First-principles data

Sc8FeRu3Pd4 in I4/mmm by TM (remark: doubtful: it includes the strain energy of another functional's geometry) → energy of mixing from Sc2RuPd and Sc2FePd in the P4/mmm structure 3.071 meV/atom
Sc8Fe3RuPd4 in I4/mmm by WC (remark: doubtful: it includes the strain energy of another functional's geometry) → energy of mixing from Sc2RuPd and Sc2FePd in the P4/mmm structure 2.741 meV/atom